Zr$_5$Al$_3$C(10$\bar{1}$0) grown on MoSe$_2$(0001) was studied in r2SCAN+rVV10 (remark: this method failed a lab check: work of separation), where its ideal work of separation (W$_{sep}$) equals 0.922 J/m².
Within a dielectric-dependent hybrid with spin–orbit coupling, BaSnO$_3$/BaZrO$_3$, coherently strained to (001)-oriented BaSnO$_3$ is found to have a valence band offset E$_v$(BaSnO$_3$) − E$_v$(BaZrO$_3$) of -0.110 eV, a calculated E$_g$(BaSnO$_3$) of 3.03 eV and a calculated E$_g$(BaZrO$_3$) of 5.26 eV.
the Si$_3$Ge(112) [diamond structure (110)]/AlGaAs$_2$(112) [zincblende (110)] heterointerface was studied in r2SCAN+rVV10 with HSE06 band edges, where its valence band offset E$_v$(Si$_3$Ge) − E$_v$(AlGaAs$_2$) equals 0.332 eV and its conduction band offset E$_c$(Si$_3$Ge) − E$_c$(AlGaAs$_2$) equals -0.593 eV.
Pa-3 PdAs2(111) on I4/mmm La2BiO2(101) was studied in r2SCAN+rVV10, where its ideal work of separation (W$_{sep}$) equals 1.43 J/m², its shortest interatomic distance across the interface equals 2.18 Å and its work function of PdAs$_2$ minus that of La$_2$BiO$_2$ equals 2.58 eV.
SrMg$_2$Sb$_2$(0001) grown on trigonal GeO$_2$(10$\bar{1}$0), lattice match 2 was studied in r2SCAN+rVV10, where its shortest interatomic distance across the interface equals 1.95 Å.
Within r2SCAN+rVV10, Fddd RuGa2(111) on Pnma CaH2(011) is found to have an ideal work of separation (W$_{sep}$) of 1.40 J/m², a shortest interatomic distance across the interface of 1.71 Å and an interface dipole Δ of 1.97 eV.
the TaON(111)/NaHoS$_2$(10$\bar{1}$4) heterointerface was studied in r2SCAN+rVV10 with HSE06 band edges (remark: 4f levels left out), where its valence band offset E$_v$(TaON) − E$_v$(NaHoS$_2$) equals -1.20 eV and its conduction band offset E$_c$(TaON) − E$_c$(NaHoS$_2$) equals -1.23 eV.
Within r2SCAN meta-GGA, MgZnS$_2$ (Pna2$_1$, no. 33) is found to have a magnetic moment per atom of 0.00 μ_B/atom.